WS$_{2}$:Nb ([Nb] = 10^20.6 cm⁻³, growth temperature 850 °C, anion share 0.85) | HSE06 defect energies with mass action | log₁₀ of the hole density in cm⁻³ 20.60 | supersaturation (μ − μ$_{sat}$) 0.0697 eV
Rh3Zn2Ge [P-3m1] | r²SCAN | V/N 13.4 Å³/atom
Ge, doped with 10^19.9 cm⁻³ Ga, grown at 850 °C | VASP (PBEsol with hybrid band edges) | log₁₀ of the hole density in cm⁻³ 19.90 | log10 of the compensating charge concentration in cm⁻³ 12.66 | log10 dopant solubility [cm^-3] 20.63 | supersaturation (μ − μ$_{sat}$) -0.475 eV
2H-SnS$_{2}$ [P$\bar{3}$m1] | rev-vdW-DF2 | mass density 4.38 g cm⁻³ | energy relative to the most stable decomposition products -35 meV per atom; vs lab value: density = 4.5 g/cm³ (berndtite, synthetic)
BaHo$_{3}$Ir$_{3}$ [P4/nmm] | r²SCAN (remark: 4f moments left out; the magnetic order is undecided) | net magnetic moment μ 0.03 μ_B/atom
ThBeP$_{2}$ [I$\bar{4}$2d] | r²SCAN+rVV10 | V/N 18.8 Å³/atom
LaAlSi [P$\bar{6}$m2], (11$\bar{2}$0) surface plane | r²SCAN | E$_{vac}$ − E$_{F}$ 3.86 eV
niobium-doped MoTe$_{2}$ with a dopant concentration of 10^20.7 cm⁻³, annealed at 425 °C after growth at 800 °C, an anion share of 0.7 and a hydrogen partial pressure of 10^−3.5 bar | VASP (PBEsol) | log₁₀ of the hole density in cm⁻³ 20.70 | acceptor energy level 0.0592 eV | log10 dopant solubility [cm^-3] 21.20 | supersaturation (μ − μ$_{sat}$) -0.242 eV
V$_{3}$SiN [Cmcm] | r²SCAN | calculated energy band gap 0.00 eV
As in +4% strained Si(001) in the presence of Cl (Δμ = −0.46 eV) | Our DFT code (LDA) | excess surface free energy per unit area 0.789 J/m^2 | clearing chemical potential -1.03 eV | averaged surface stress 0.321 N/m | separation from the nearest phase boundary 0.38 eV
Zr$_{4}$Al$_{3}$C$_{6}$ [R3m] | GGA-PBE | net magnetic moment μ 0.00 μ_B/atom
cubic GaN doped with magnesium to a concentration of 10^15.2 cm⁻³ and annealed at 1250 °C after growth at 1250 °C, anion share 1 and a hydrogen pressure of 10^0 bar | VASP (PBEsol) (remark: hydrogen from H2 or its compound with the anion, whichever gives it the lower chemical potential) | acceptor energy level 0.127 eV
Th2Pd2In [P4/mbm], (201) surface | RPBE | dissociative chemisorption energy of CH$_{4}$ with fragments on neighbouring sites at the RPBE level 0.13 eV
SiGe grown at 400 °C with 35% Ge and Ga doping of 10^19.4 cm⁻³ | HSE (25% exact exchange in Si, 33% in Ge) defect energies in mass action (remark: an upper limit) | log10 of the compensating charge concentration in cm⁻³ 12
Te5O12F6 [P-3] | r²SCAN+rVV10 | calculated energy band gap 2.38 eV
SrCa$_{2}$Pd [Cmcm] | r²SCAN | formation enthalpy -0.39 eV/atom
SiO2: α-quartz with 2 C, 1 O and 2 H added, structure 61fada | Our DFT code (PBEsol) | ΔE vs. initial structure -8.25 eV
1% Cu-doped Ag with 200 nm grains and Σ5(310) GBs | PBE saddles and defect formation energies, linear in coverage | E$_{a}$(Ag) at the annealed GB coverage 0.519 eV
Na$_{3}$ScV$_{2}$O$_{8}$ [C2/m] | r²SCAN | formation enthalpy -2.73 eV/atom
NiTa$_{3}$S$_{6}$ [P6$_{3}$22] | r²SCAN, with faces that a learned potential relaxed and DFT didn't | E$_{form}$ of a 5 nm particle from MLFF-relaxed slabs not re-relaxed in DFT -0.989 eV/atom
KLaSiSe$_{4}$ [P2$_{1}$] | r²SCAN+rVV10 | net magnetic moment μ 0.00 μ_B/atom
MgMo$_{2}$S$_{7}$ [P$\bar{4}$2$_{1}$m] | r²SCAN+rVV10 | formation enthalpy -0.54 eV/atom
Ge: the Ge(001) surface with 1 Cl, 1 Ge, 1 S and 2 H added, structure 3ece2c | Our DFT code (PBEsol) | ΔE vs. initial structure -2.93 eV
Er$_{2}$MgNi$_{2}$ [P4/mbm], (110) surface plane | PET-MAD | transition-state energy E$_{TS}$ for dissociative adsorption of N$_{2}$ (ML force field for both relaxation and energies) -1.31 eV | E$_{ads}$(N$_{2}$, molecular) (MLIP energies and geometries) -1.47 eV | co-adsorption energy of neighbouring N$_{2}$ fragments from a machine-learning interatomic potential at its own optimised geometries -2.95 eV